Task: estimate the r2SCAN on HSE06 geometries result for F on O's site next to Sr on Hf's site in HfO2 (Pca21) (charge 0, spin 1/2, on the O site with 3 Hf at a mean 2.10 Å, about C1 symmetry, nucleus: O with 1 O at 2.07 Å, 2 Hf at 2.08 Å and 1 Sr at 2.33 Å, with the most spin) (remark: this charge is never the stable one; the electron may be partly the host's own).
Answer: quadrupole coupling eQVzz/h of ¹⁷O -8.97 MHz and net spin on the atom (in its Voronoi cell) 0.557 electrons

Task: estimate the r2SCAN on HSE06 geometries result for Ge on Zr's site next to interstitial O in monoclinic ZrO2 (P21/c) (charge +1, spin 1/2, about C1 symmetry, nucleus: O with 1 O at 1.32 Å, 1 Ge at 1.97 Å and 2 Zr at 2.56 to 2.83 Å, part of the defect, 1.32 Å from the atom with the most spin).
Answer: quadrupole coupling eQVzz/h of ¹⁷O -12.4 MHz and net spin on the atom (in its Voronoi cell) 0.421 electrons

Task: estimate the r2SCAN on HSE06 geometries result for the Al_{Si}–S_{O} complex in quartz (SiO2) (No. 154) (charge +2, spin 1/2, about C1 symmetry, nucleus: O with 2 Si at 1.62 to 1.63 Å, 2.85 Å from the atom with the most spin).
Answer: quadrupole coupling eQVzz/h of ¹⁷O -4.97 MHz and net spin on the atom (in its Voronoi cell) 0.033 electrons

Q: What does r2SCAN on HSE06 geometries give for the W_{Hf}–O_{i} complex in ordered Hf0.5Zr0.5O2 (No. 7) (polar orthorhombic phase, Hf and Zr in alternate (001) planes, charge +1, spin 1/2, about C1 symmetry, nucleus: O with 1 W at 2.04 Å, 2 Zr at 2.15 to 2.34 Å and 1 Hf at 2.49 Å, 2.57 Å from the atom with the most spin) (remark: this charge is never the stable one)?
A: The quadrupole coupling eQVzz/h of ¹⁷O is -2.81 MHz and the net spin on the atom (in its Voronoi cell) is 0.015 electrons.

Task: estimate the HSE06 hybrid DFT result for the Ca_{Y}–F_{O} complex in cubic Y2O3 (charge -1, spin 1/2, on the Y site with 6 O at a mean 2.28 Å, about C1 symmetry, nucleus: O with 4 Y at 2.21 to 2.28 Å, 2.25 Å from the atom with the most spin) (remark: the sign means little, as η is near 1).
Answer: quadrupole coupling eQVzz/h of ¹⁷O 0.84 MHz and field-gradient asymmetry η 1

Q: What does r2SCAN on HSE06 geometries give for the Ca_{Ga}–Cl_{O} complex in β-Ga2O3 (charge +2, spin 1, on the Ga site with 4 O at a mean 1.84 Å and the O site with 3 Ga at a mean 1.91 Å, about C1 symmetry, nucleus: O with 3 Ga at 1.89 to 2.04 Å, 5.38 Å from the atom with the most spin)?
A: The quadrupole coupling eQVzz/h of ¹⁷O is -5.34 MHz and the net spin on the atom (in its Voronoi cell) is 0.518 electrons.

Q: What does r2SCAN on HSE06 geometries give for Cl on O's site next to Ge on Al's site in alpha-Al2O3 (R-3c) (charge -1, spin 1/2, about C1 symmetry, nucleus: O with 3 Al at 1.78 to 1.88 Å, 2.84 Å from the atom with the most spin)?
A: The quadrupole coupling eQVzz/h of ¹⁷O is 3.36 MHz and the net spin on the atom (in its Voronoi cell) is 0.039 electrons.

Task: estimate the r2SCAN on HSE06 geometries result for the point defect Cu_{Hf} in zircon-type HfSiO4 (charge -1, spin 1, about C2v symmetry, nucleus: O with 1 Si at 1.63 Å, 1 Cu at 2.00 Å and 1 Hf at 2.14 Å, 2.0 Å from the atom with the most spin, mean of 2 alike).
Answer: quadrupole coupling eQVzz/h of ¹⁷O 5.03 MHz and net spin on the atom (in its Voronoi cell) 0.221 electrons

Task: estimate the r2SCAN on HSE06 geometries result for the N_{O}–N_{O} complex in MgO (No. 225) (charge +3, spin 1/2, about C2v symmetry, nucleus: O with 6 Mg at 2.09 to 2.12 Å, 2.83 Å from the atom with the most spin).
Answer: quadrupole coupling eQVzz/h of ¹⁷O -0.43 MHz and net spin on the atom (in its Voronoi cell) -0.001 electrons